First-principles data

SiO2 on the polar faces of 4H-SiC (model 4), regular C-C bond with added 2 H (charge +2; 0.1 Å into the 4H-SiC from the interface at the Si face (0001) of 4H-SiC; nearest its centre are C at 1.2 Å, H at 1.8 Å and Si at 1.8 Å) in a stack
functional: PBEsol on HSE06 geometries
remark: atoms' shifts narrowly missed their lab check; one small model of the interface; a bond of the stack has broken; the named bond stays whole, and another breaks
defect-induced initial-state C 1s CLS of a single atom at 3.0 Å from the centre of the defect: 0.69 eV
defect-induced initial-state Si 2p CLS of a single atom at 3.1 Å from the centre of the defect: 0.77 eV
defect-induced initial-state C 1s CLS of a single atom at 3.2 Å from the centre of the defect: 0.75 eV
defect-induced initial-state O 1s CLS of a single atom at 3.6 Å from the centre of the defect: 3.64 eV
defect-induced initial-state Si 2p CLS of a single atom at 3.7 Å from the centre of the defect: 1.44 eV
defect-induced initial-state Si 2p CLS of a single atom at 4.3 Å from the centre of the defect: 0.57 eV